crystal	functional	remark	adatom–Al bond length (shortest) at the lowest-barrier diffusion transition state [Å]	zTS − z_top(clean) for the lowest-barrier hop [Å]	abs(ms) of the adatom from Hirshfeld partitioning, saddle point of the lowest-barrier hop [μB]
a single Cu adatom on Al(111) with Mg in a quarter of its top layer	r2SCAN+rVV10	the added element's arrangement is assumed	2.30	1.46	0.00